Calculations on Mg6SnO8 in Fm-3m with HSE06 yield a lattice constant a of 8.532 Å.
Calculations on hexagonal TaMoRh3Co3 in P-6m2 with PBEsol yield a lattice constant a of 5.317 Å and a lattice constant c of 4.187 Å.